Computed values

We ran r²SCAN on PtNb2Ta3 (Cmmm) (remark: doubtful: the cell and its end members may not have kept one structure) and found that its energy of mixing from Nb5Pt and Ta5Pt in the Cmmm structure is -22.64 meV/atom.